Computed values

Task: estimate the r²SCAN+rVV10 result for wurtzite GaN with B on 16.7% of the cation sites ((0001) film at -1% biaxial strain, one quasi-random Ga40B8N48 cell, single domain) (remark: not checked against measurements; functionals disagree widely).
Answer: e33 -0.04 C m⁻²

Task: estimate the DFT (PBEsol) result for the polar Pca2₁ phase of ZrO2 with 6.25 cat.% Y and compensating vacancies on 1.56% of O sites (stress-free, one quasi-random Zr30Y2O63 cell, single domain, axis 1 the long one and 3 along the polarization as counted from fluorite) (remark: not checked against measurements).
Answer: e33 -1.39 C m⁻², e31 -1.14 C m⁻², e32 -1.65 C m⁻², e15 -0.18 C m⁻² and e24 0.75 C m⁻²

Q: What does DFT (PBEsol) give for wurtzite-type AlN with La substituting 8.33% of the cations in c-axis-oriented columns (stress-free, Al44La4N48 cell, single domain) (remark: not checked against measurements)?
A: The e33 is 1.14 C m⁻², the e31 is -0.55 C m⁻², the e15 is -0.51 C m⁻² and the effective thin-film piezoelectric coefficient e31,f is -0.86 C m⁻².

Task: estimate the DFT (r2SCAN) result for wurtzite AlN alloyed with Mg and Hf at 8.33% and 8.33% of the cation sites, respectively (stress-free, one quasi-random Al40Mg4Hf4N48 cell, single domain) (remark: not checked against measurements).
Answer: e33 1.85 C m⁻², e31 -0.64 C m⁻², e15 -0.29 C m⁻² and effective thin-film piezoelectric coefficient e31,f -1.33 C m⁻²

Q: What does DFT-LDA give for wurtzite AlN with Ca on 33.3% of the cation sites and Ta on 16.7% of the cation sites (stress-free, one quasi-random Al24Ca16Ta8N48 cell, single domain) (remark: not checked against measurements; functionals disagree widely)?
A: The e33 is 2.84 C m⁻².

Q: What does DFT (r2SCAN) give for the polar Pca2₁ phase of ZrO2 with 6.25 cat.% Be and compensating vacancies on 3.12% of O sites (stress-free, one quasi-random Zr30Be2O62 cell, single domain, axis 1 the long one and 3 along the polarization as counted from fluorite) (remark: not checked against measurements)?
A: The e33 is -0.82 C m⁻², the e31 is -1.40 C m⁻², the e32 is -1.29 C m⁻², the e15 is -0.21 C m⁻² and the e24 is 0.58 C m⁻².

Task: estimate the r²SCAN+rVV10 result for wz-GaN with a cation-site In concentration of 16.7% ((0001) film at -1% biaxial strain, one quasi-random Ga40In8N48 cell, single domain) (remark: not checked against measurements).
Answer: e33 0.78 C m⁻², e31 -0.58 C m⁻², e15 -0.39 C m⁻² and effective thin-film piezoelectric coefficient e31,f -0.79 C m⁻²

Q: What does r²SCAN+rVV10 give for polar orthorhombic (Pca21) HfO2 with N on 9.38% of the anion sites and compensating vacancies on 4.69% of the O sites (stress-free, Hf32O55N6 cell, single domain, axis 1 the long one and 3 along the polarization as counted from fluorite) (remark: not checked against measurements)?
A: The e33 is -0.19 C m⁻², the e31 is -0.65 C m⁻², the e32 is -0.87 C m⁻², the e15 is 0.03 C m⁻² and the e24 is 0.73 C m⁻².

Q: What does r²SCAN+rVV10 give for polar orthorhombic (Pca21) HfO2 with Y on 6.25% of the cation sites and Ta on 6.25% of the cation sites ((001) film at 0% biaxial strain, one quasi-random Hf28Y2Ta2O64 cell, single domain, axis 1 the long one and 3 along the polarization as counted from fluorite) (remark: not checked against measurements)?
A: The e33 is -1.43 C m⁻², the e31 is -1.63 C m⁻², the e32 is -1.45 C m⁻², the e15 is -0.22 C m⁻² and the e24 is 0.67 C m⁻².

Q: What does DFT (PBEsol) give for wurtzite AlN with Mg on 25% of the cation sites and Ta on 12.5% of the cation sites (stress-free, one quasi-random Al30Mg12Ta6N48 cell, single domain) (remark: not checked against measurements)?
A: The e33 is 2.15 C m⁻², the e31 is -0.59 C m⁻², the e15 is -0.29 C m⁻² and the effective thin-film piezoelectric coefficient e31,f is -1.72 C m⁻².

Q: What does hybrid DFT (HSE06) give for wz-AlN with a cation-site Gd concentration of 4.17% (stress-free, one quasi-random Al46Gd2N48 cell, single domain) (remark: not checked against measurements)?
A: The e33 is 1.57 C m⁻², the e31 is -0.61 C m⁻², the e15 is -0.35 C m⁻² and the effective thin-film piezoelectric coefficient e31,f is -1.11 C m⁻².

Q: What does r²SCAN+rVV10 give for the polar Pca2₁ phase of HfO2 with 12.5 cat.% Gd and compensating vacancies on 3.12% of O sites ((111) film at +2% biaxial strain, one quasi-random Hf28Gd4O62 cell, single domain, axis 1 the long one and 3 along the polarization as counted from fluorite) (remark: not checked against measurements; functionals disagree widely)?
A: The e33 is -0.93 C m⁻².